Simulation summary

1. tantalum dihydride (space group Fm-3m), (111) surface, 15.6 Å film: HSE06 (remark: doubtful: it includes the strain energy of another functional's geometry) surface formation energy 1.06 J/m²
2. Ca2Zr3O8 (space group C2/m), (100) surface, 15.7 Å film: LDA (remark: doubtful: it includes the strain energy of another functional's geometry) surface formation energy 0.91 J/m²
3. Ba3Au4 (space group Immm), (100) surface, 10.9 Å film: HSE06 (remark: doubtful: it includes the strain energy of another functional's geometry) surface formation energy 0.61 J/m²
4. Pd2AsSe (space group P21/c), (001) surface, 11.4 Å film: PBEsol surface formation energy 0.93 J/m²
5. ScIn4N5 (space group Cm), (010) surface, 7.0 Å film: HSE06 surface formation energy 1.49 J/m²
6. Y3Rh2NiIn3 (space group P-62m), (10-10) surface, 12.8 Å film: r²SCAN surface formation energy 1.43 J/m²
7. LaCo4B4 (space group P42/n), (001) surface, 7.5 Å film: MACE-MPA-0 (machine-learned potential) surface formation energy 2.29 J/m²
8. Y4Ga2N (space group I4/mmm), (001) surface, 14.8 Å film: r2SCAN+D3(BJ)+SOC (remark: doubtful: it includes the strain energy of another functional's geometry) surface formation energy 0.92 J/m²